Within r²SCAN, cubic LiF in Fm-3m (fully relaxed (111)[11-2] shear deformation) (remark: past the first instability in r2SCAN) is found to have an ε⊥ (normal to the slip plane) at shear strain γ = 21% of 3.5 %, an ε⊥ (normal to the slip plane) at shear strain γ = 24.5% of 4.6 %, an ε⊥ (normal to the slip plane) at shear strain γ = 28% of 5.8 %, an ε⊥ (normal to the slip plane) at shear strain γ = 31.5% of 7.0 %, an ε⊥ (normal to the slip plane) at shear strain γ = 35% of 8.3 % and an ε⊥ (normal to the slip plane) at shear strain γ = 38.5% of 9.5 %.

Ge3N4 in P63/m (β-Si3N4-type structure, in shear on (01-10) along [0001], other stresses relaxed) was studied in r²SCAN, where its ε⊥ (normal to the slip plane) at shear strain γ = 21% equals -0.8 % and its ε⊥ (normal to the slip plane) at shear strain γ = 22.8% equals -1.1 %.

Within r²SCAN, cubic PtAl2 in Fm-3m (fluorite-type structure, at 4 GPa hydrostatic pressure, shear on (001) along [110] with other stresses relaxed, stress and strain relative to the pressurized state) (remark: past the first instability in r2SCAN) is found to have an ε⊥ (normal to the slip plane) at shear strain γ = 10.5% of -1.4 %, an ε⊥ (normal to the slip plane) at shear strain γ = 14% of -2.6 %, an ε⊥ (normal to the slip plane) at shear strain γ = 17.5% of -4.2 %, an ε⊥ (normal to the slip plane) at shear strain γ = 21% of -6.0 %, an ε⊥ (normal to the slip plane) at shear strain γ = 24.5% of -7.9 % and an ε⊥ (normal to the slip plane) at shear strain γ = 28% of -9.9 %.

cubic AlAs in F-43m (fully relaxed (111)[-1-12] shear deformation) was studied in r²SCAN, where its ε⊥ (normal to the slip plane) at shear strain γ = 21% equals 1.4 %, its ε⊥ (normal to the slip plane) at shear strain γ = 24.5% equals 2.0 % and its ε⊥ (normal to the slip plane) at shear strain γ = 28% equals 2.7 %.